Simulation summary

DFT-r2SCAN predicts that SeZn in R3m (on the lattice of ZnS) has a mean distance to the nearest neighbour of 2.332 Å and a mean distance from the Se site to its 4 nearest neighbours of 2.334 Å.
DFT-r2SCAN predicts that BaCu₂Sn in R3̄m (on the lattice of BaAu2Sn) has a mean distance to the nearest neighbour of 2.860 Å and a mean distance from the Cu site to its 10 nearest neighbours of 3.111 Å.
DFT-r2SCAN predicts that PbZn4Te5 in Imm2 (on the lattice of HgZn4Te5) has a mean distance to the nearest neighbour of 2.644 Å and a mean distance from the Pb site to its 4 nearest neighbours of 3.061 Å.
DFT-PBEsol gives LiRbSe in P4/nmm (on the lattice of KLiSe) a mean distance to the nearest neighbour of 2.838 Å and a mean distance from the Rb site to its 9 nearest neighbours of 3.346 Å.
r²SCAN+D3(BJ) predicts that ZrSnPtS6 in P3m1 (+2.25% shear strain between [11-20] and [1-100]) has a mean distance to the nearest neighbour of 2.494 Å, a shortest distance from Zr to its first shell of neighbours of 2.543 Å and a longest distance from Zr to its first shell of neighbours of 2.562 Å.
DFT-r2SCAN gives SZn in P3m1 (+3.6% shear strain between [0001] and [1-100]) a mean distance to the nearest neighbour of 2.329 Å, a shortest distance from Zn to its first shell of neighbours of 2.326 Å and a longest distance from Zn to its first shell of neighbours of 2.343 Å.
DFT-r2SCAN predicts that Au₃GaLa₂ in Pmm2 (on the lattice of Sr2Au3Ga) has a mean distance to the nearest neighbour of 2.856 Å and a mean distance from the La site to its 12 nearest neighbours of 3.366 Å.
DFT-HSE06 gives Cs₂HgNa₂Sb₂ in R3̄m (on the lattice of Cs2Na2HgAs2) a mean distance to the nearest neighbour of 3.063 Å and a mean distance from the Sb site to its first shell of neighbours of 2.600 Å.